First-principles data

Compound; Space group; System; Theory; Remark; Surface energy [J m⁻²]
Cs₂AuH₅ (cesium gold hydride); I4mm; (100) surface plane, 6.2-Å-thick slab; WC; doubtful: it includes the strain energy of another functional's geometry; 0.1
Ir₃Zn intermetallic; P-6m2; (11-20) surface plane, 6.8-Å-thick slab; r²SCAN; doubtful: it includes the strain energy of another functional's geometry; 2.6
YO₂ (yttrium oxide); C2/m; (010) surface plane, 3.7-Å-thick slab; vdW-DF2; doubtful: it includes the strain energy of another functional's geometry; 1.3
FeCo₈ intermetallic; I4/mmm; (100) surface plane, 3.7-Å-thick slab; GGA-PBEsol; -; 3.0
RhCo intermetallic; I4₁/amd; (101) surface plane, 13.0-Å-thick slab; r²SCAN; doubtful; 2.4
SrLaZn2Si2; P-3m1; (11-20) surface, 8.4 Å film; HSE; doubtful: it includes the strain energy of another functional's geometry; 1.2
Eu (10-11); P6₃/mmc; 11.6-Å-thick slab; HSE; doubtful: it includes the strain energy of another functional's geometry; 0.4
LiCaSb (lithium calcium antimonide); Pnma; (001) surface plane, 4.1-Å-thick slab; r²SCAN; -; 0.7
PtGeS; Pca21; (100) surface, 11.7 Å film; GGA-PBEsol; -; 1.3
CaAuZn3; Cmcm; (110) surface, 20.5 Å film; HSE; doubtful: it includes the strain energy of another functional's geometry; 0.7
SrAgBiSe₃ (strontium silver bismuth selenide); P2₁/m; (010) surface plane, 10.4-Å-thick slab; rev-vdW-DF2; doubtful: it includes the strain energy of another functional's geometry; 0.6
CoPd₃Ni₄ intermetallic; I4/mmm; (100) surface plane, 7.4-Å-thick slab; r²SCAN; -; 2.0